Computed values

r²SCAN run on monoclinic TlOs2VO8 (space group C2, #5) finished: mean atomic volume = 14.4 Å³ per atom
optB86b-vdW run on rhombohedral Rb3I2 (space group R-3m, #166) finished: mean atomic volume = 57.6 Å³ per atom